First-principles data

Compound; System; Functional; Remark; Result
SiHCl₂* → SiHCl* + Cl* on Mo(321); -; RPBE//rev-vdW-DF2; not checked against measurements; reaction energy with each species adsorbed separately -1.23 eV
Langmuir–Hinshelwood reaction between MoF₂* and H* giving MoF* and HF* on Mo/N-terminated beta-Mo₂N(001); -; r²SCAN+rVV10//rev-vdW-DF2; this method puts whole depositions too far uphill; reaction energy with each species adsorbed separately 1.85 eV
amorphous SiO₂ with 4.1×10¹⁴ OH/cm²; "reaction [C2F3O2]* + Hf(NMe2)4 → NMe2* + [C2F3O2]Hf(NMe2)3 (Hf(NMe2)4 = tetrakis(dimethylamido)hafnium) at a full inhibitor layer of CF3COOH (bound by CF3COOH + OH* → C2O2F3* + H2O; 3.4 per nm²), less one molecule per cell,, 1.45 nm² supercell"; rev-vdW-DF2//r²SCAN+rVV10; "not checked against measurements; one patch of a glass that a learned potential made; the separated products may be too high; the slab has a lower form"; ΔEr for non-interacting reactants going to non-interacting products -0.83 eV
a-Al₂O₃ (F coverage: 7.2 nm⁻²); reaction MoF6 → MoF5* + F*, 1.11 nm² supercell; r²SCAN+rVV10; "not checked against measurements; one patch of a glass that a learned potential made; the slab has a lower form"; adsorbed-product state energy with respect to the isolated reactants -2.10 eV
Ru (0001), bare; "reaction Ru(EtCp)2 → C14H17Ru* + H* (by C-H scission; Ru(EtCp)2 = bis(ethylcyclopentadienyl)ruthenium), 1.01 nm² supercell"; r²SCAN+rVV10; not checked against measurements; energy change from isolated reactants to adsorbed products, surface annealed -2.93 eV
CH₃CH₂CH₂CH* → CH₃CH₂CH₂C* + H* on the Al-terminated Al₃Ti(110) surface; -; r²SCAN+rVV10//rev-vdW-DF2; not checked against measurements; reaction energy with each species adsorbed separately 0.24 eV
amorphous Si3N4 with 4.3 NH2 and 4.3 NH per nm²; reaction NH2* + aniline → NHPh* + NH3 (surface group's replacement), 1.16 nm² supercell; r²SCAN+rVV10; "not checked against measurements; its edge-sharing tetrahedra may be unusually reactive; one patch of a glass that a learned potential made"; "final-state energy with the by-product desorbed, referenced to the isolated reactants -0.27 eV; E(adsorbed products before desorption) − E(separated reactants) -0.79 eV; E_des of the gas-phase product 0.52 eV"
CH₂-bridged OSG (SiCOH) with CH₂ at 25% of the bridging sites (modeled as Si₃₂C₁₆O₄₈H₃₂); reaction Si-C + HCl → Si-Cl + H-C of one molecule with one Si-C bond, 1.87 Å bond selected for a low-energy activated complex, first shell of 2 O and 2 C for the attacked Si, 2 H and 2 Si for the leaving C, Si–C–neighbor angles 109°, 110°, 111°; rev-vdW-DF2 on r²SCAN+rVV10 geometries; "the same calculation in r2SCAN+rVV10 missed its lab check on reaction energies; the glass is a bond-switching model"; reaction energy relative to the gas-phase molecule and the pristine glass (negative = exothermic) -0.02 eV
bare Si(100), with buckled dimers (p(2×2)); reaction Si2H6 → SiH2(SiH3)* + H*, 1.18 nm² cell; HSE06-D3(BJ)//r²SCAN+rVV10; not checked against measurements; adsorbed-product state energy with respect to the isolated reactants -2.32 eV
reaction TaBr₅* + Al* → TaBr₄* + AlBr* on Al-terminated Al₃Ta(110); -; rev-vdW-DF2; "this method puts whole depositions too far uphill; the surface itself rearranges"; reaction energy with each species adsorbed separately -0.90 eV
conversion of adsorbed CHCHCHCCHC and adsorbed oxygen into adsorbed CCHCHCCHC and adsorbed OH on Rh(111); -; RPBE//rev-vdW-DF2; not checked against measurements; reaction energy with each species adsorbed separately 0.05 eV
CCN* → CN* + C* on Co/Si-terminated CoSi(100); -; r²SCAN+rVV10//rev-vdW-DF2; "not checked against measurements; the surface itself rearranges; the slab's lower magnetic state isn't used"; reaction energy with each species adsorbed separately 0.67 eV